Crystal & System & Functional & Remark & Surface-normal component of the infrared intensity per cell [km/mol] \\
\hline
amorphous SiO2 with 4.1 OH per nm² & band of the symmetric Si-O stretch of O bonded to Mo and Si (mixed with the Si-O stretch of O bonded to Mo and Si; Mo-O stretch of O bonded to Mo and Si; one mode per cell) at the reacting site after the step O-H* + (O)2MoCl3* → (O)3MoCl2* + HCl (earlier: MoCl5 binds at O-H and loses Cl as HCl, then the grafted group loses Cl as HCl to another O-H), 1.5 nm² cell & r2SCAN+rVV10 & not checked against measurements; one small patch, and a learned potential made the glass; the product may have lower forms & 280 \\